DFT results

AlH(CH3) adsorbed on Al/Ni-terminated NiAl(110) precovered with 3.2 PF3 per nm², 0.94 nm² cell
functional: r2SCAN+rVV10//rev-vdW-DF2
remark: the same calculation in rev-vdW-DF2 missed its lab check on clean surfaces
E$_{form}$ (ref. Al(s), CH$_{4}$(g)): -0.81 eV
change in E$_{ads}$ with respect to the pristine surface (positive = less strongly bound): -0.14 eV

CH$_{3}$CHOH* on p-cymene-precovered Ru(0001) (0.6 cymene/nm²), 1.59 nm² cell, cymene: p-cymene
functional: r2SCAN+rVV10//rev-vdW-DF2
remark: the same calculation in rev-vdW-DF2 missed its lab check on clean surfaces
E$_{form}$ (ref. CH$_{4}$(g), H$_{2}$O(g), H$_{2}$(g)): 1.39 eV

O interstitial in amorphous InGaZnO$_{4}$, at a site where it rests at charge 0 as a peroxide ion, with O bonded to Ga at 1.86 Å, and O bonded to Zn at 2.01 Å, In at 2.15 Å, Fermi level at the conduction band minimum, against ½O2
functional: HSE06 (relaxed in HSE06)
remark: a learned potential made the glass; not checked against measurements, and a related check on crystals missed; one site in one model; a lower form of another sort isn't counted
formation energy in charge state -1: 0.27 eV

oxygen interstitial defect in a-Ga-Zn-O, Ga/Zn = 2/1, at a site where it rests at charge 0 as a peroxide ion, with O bonded to Ga at 1.96 Å, Zn at 2.02 Å, and O bonded to Zn at 1.98 Å, Ga at 1.98 Å, Fermi level at the conduction band minimum, against ½O2
functional: HISS
remark: a learned potential made the glass; not checked against measurements, and a related check on crystals missed; a single hole may be bound too weakly; one site in one model; includes a lasting rearrangement of the glass
formation energy in charge state -1: -0.19 eV

F_O defect in a-In-Ga-O (In/Ga = 1/5), site: O, original coordination: 3 Ga (1.84, 1.84, 1.92 Å), Fermi level: CBM, reference states: ½F$_{2}$ and ½O$_{2}$
functional: DD-PBE0
remark: a learned potential made the glass; not checked against measurements; one site in one model; it settled at another place or with other bonds; includes a lasting rearrangement of the glass
formation energy in charge state +1: 0.52 eV

O-vacancy defect in an a-In-Si-O film composition of In:Si = 5:1 (atomic), mean over sites, E$_{F}$ = E$_{CBM}$, vs. ½O$_{2}$
functional: r2SCAN
remark: a learned potential made the glass; not checked against measurements
formation energy in charge state +2: 2.59 eV

CH$_{2}$CHCHC adsorbate on Ir(100)
functional: r2SCAN+rVV10//rev-vdW-DF2
remark: the same calculation in rev-vdW-DF2 missed its lab check
formation energy (reference species: CH$_{4}$(g), H$_{2}$(g)): 3.19 eV

an O vacancy near the interface of Al2SiO5 on GaN(0001), 5.0 Å into the amorphous Al2SiO5 from interface 1, the Ga face, (0001), of GaN against Al2SiO5, at a site bonded to 2 Al + 1 Si, Fermi level at the VBM of GaN, against O2 molecules
functional: HSE06
remark: one site in one model; not converged with the cell's size; a lower structure may be missing; not checked against measurements
defect formation energy in charge state +2: 0.32 eV